amorphous SiO2 bearing 4.1 OH groups per square nanometer, N atom (in a molecule with no bond to the surface; bonded to 2 C; accepting an H bond from O) of intact adsorbed 1,2,4-triazole, 0.69 nm⁻² coverage
functional: r2SCAN ΔSCF on r2SCAN+rVV10 geometries
remark: its lab check passed, but had no case like this; one small patch, and a learned potential made the glass; the surface is metastable, as it has a lower form
N 1s binding energy (referenced to the vacuum level of the adsorbate-free surface, calibrated to one measured line): 405.33 eV

β-Si3N4(0001) (6.0 NH2/nm², 6.0 NH/nm²), N atom (in F5H5HfN3W; bonded to W and Hf; accepting an H bond from N) of the adsorbed product of the step Hf-N-H* + WF6 → Hf-N-WF5* + HF (earlier: HfCl4 binds at N-H and loses Cl as HCl, then NH3 replaces the grafted group's Cl with NH2, releasing HCl (three times)), 0.67 nm⁻² coverage
functional: r2SCAN ΔSCF on r2SCAN+rVV10 geometries
remark: its lab check passed, but had no case like this; the product may have lower forms
N 1s binding energy (referenced to the vacuum level of the adsorbate-free surface, calibrated to one measured line): 400.46 eV
ΔBE(N 1s) vs. the substrate peak: 0.04 eV
initial-state N 1s chemical shift referenced to the substrate signal: 0.22 eV
final-state relaxation term in BE(N 1s) − BE(substrate N 1s): -0.18 eV